Computed values

According to r2SCAN meta-GGA, the (103) surface of Ni5B3 (space group I4/mcm) (no spin) has a surface formation energy of 2.29 J m⁻².

At the r2SCAN+rVV10 level, a KAu₂Bi₄(201) slab (space group P4₂/mnm, #136) shows a surface formation energy of 0.48 J m⁻².

According to r2SCAN meta-GGA, the (100) surface of Cu4CdSi2S7 (space group Cc) has a surface formation energy of 0.49 J m⁻².

According to r2SCAN meta-GGA, the (100) surface of Ba4Mg(CN2)4F2 (space group I-4) has a surface formation energy of 0.51 J m⁻².